Calculations on a neutral O vacancy in SrHfO3 (R-3c) (30-atom cell, from the pure elements) with HSE06 hybrid DFT (remark: doubtful: it includes the strain energy of another functional's geometry) yield a formation enthalpy of 6.70 eV.